* a-SiCN:H (21 at.% H, Si46N32C26H28), one NH3 molecule: rev-vdW-DF2 on r2SCAN+rVV10 geometries (remark: not checked against measurements; the glass is a bond-switching model; for the intact gas, which may also react with the glass; in some cells counted from a lower form of the glass) solution energy at the lowest site (from the free gas, negative if bound, median over 5 cells) -0.54 eV
* amorphous SiO2 network, one He atom: r2SCAN+rVV10 (remark: a learned potential made the glass) solution energy at the lowest site (from the free gas, negative if bound, median over 5 cells) -0.04 eV, solution energy at the lowest site with zero-point energy (from the free gas, negative if bound, median over 5 cells) -0.03 eV
* organosilicate glass (SiCOH) with CH2 as a quarter of its bridges (modelled as Si32C16O48H32), one He atom: PBE0-D3(BJ) on r2SCAN+rVV10 geometries (remark: not checked against measurements; the glass is a bond-switching model) solution energy at the lowest site (from the free gas, negative if bound, median over 5 cells) -0.04 eV
* amorphous hydrogenated silicon carbide (a-SiC:H) containing 42 at.% hydrogen (Si40C44H60 model), one CO2 molecule: PBE0-D3(BJ) on r2SCAN+rVV10 geometries (remark: not checked against measurements; the glass is a bond-switching model; for the intact gas, which may also react with the glass) solution energy at the lowest site (from the free gas, negative if bound, median over 5 cells) -0.17 eV
* amorphous SiO2 with one OH group per six Si atoms (Si36O75H6 model), one Ne atom: rev-vdW-DF2 on r2SCAN+rVV10 geometries (remark: not checked against measurements; the glass is a bond-switching model) solution energy at the lowest site (from the free gas, negative if bound, median over 5 cells) -0.11 eV
* carbon-doped oxide (SiCOH) with two CH3 for every three Si (amorphous Si27C18O45H54 model), one CH4 molecule: r2SCAN on r2SCAN+rVV10 geometries (remark: not checked against measurements; the glass is a bond-switching model) solution energy at the lowest site (from the free gas, negative if bound, median over 5 cells) -0.02 eV
* amorphous sp²-bonded BN, one HF molecule: r2SCAN+rVV10 (remark: not checked against measurements; the glass is a bond-switching model; for the intact gas, which may also react with the glass) solution energy at the lowest site (from the free gas, negative if bound, median over 5 cells) -0.66 eV, solution energy at the lowest site with zero-point energy (from the free gas, negative if bound, median over 5 cells) -0.60 eV
* amorphous SiBCN with 8 at.% H (Si28B24N54C8H10 model), one CO molecule: PBE0-D3(BJ) on r2SCAN+rVV10 geometries (remark: not checked against measurements; the glass is a bond-switching model; for the intact gas, which may also react with the glass; in some cells counted from a lower form of the glass) solution energy at the lowest site (from the free gas, negative if bound, median over 5 cells) -0.45 eV
* organosilicate glass (SiCOH) with CH3/Si = 1/3 (Si30C10O55H30 model), one Kr atom: PBE0-D3(BJ) on r2SCAN+rVV10 geometries (remark: not checked against measurements; the glass is a bond-switching model) solution energy at the lowest site (from the free gas, negative if bound, median over 5 cells) -0.25 eV
* amorphous Si2N2O, one N2 molecule: PBE0-D3(BJ) on r2SCAN+rVV10 geometries (remark: not checked against measurements; a learned potential made the glass; for the intact gas, which may also react with the glass) solution energy at the lowest site (from the free gas, negative if bound, median over 5 cells) 0.23 eV
* hydrogenated amorphous carbon (a-C:H, 36 at.% H, C96H54 cell), one NO molecule: PBE0-D3(BJ) on r2SCAN+rVV10 geometries (remark: not checked against measurements; the glass is a bond-switching model; the search can miss sites where the gas takes an electron or reacts) solution energy at the lowest site (from the free gas, negative if bound, median over 5 cells) -0.26 eV
* a-SiCN:H (39 at.% H, Si36N22C28H54), one triplet O2 molecule: rev-vdW-DF2 on r2SCAN+rVV10 geometries (remark: not checked against measurements; the glass is a bond-switching model; the search can miss sites where the gas takes an electron or reacts) solution energy at the lowest site (from the free gas, negative if bound, median over 5 cells) -0.25 eV